Calculated properties

optB88-vdW//rev-vdW-DF2 run on the reaction SiF3CH3* → SiF2CH3* + F* on Mo(110) (remark: not checked against measurements) finished: reaction energy E_rxn, non-interacting separate adsorbates = -0.65 eV
RPBE//rev-vdW-DF2 run on reaction Ru(tmm)* + O* → Ru(CH2C(CH)CH2)* + OH* on Ru(10-11), tmm: trimethylenemethane (remark: this method puts whole depositions too far uphill) finished: reaction energy E_rxn, non-interacting separate adsorbates = 0.47 eV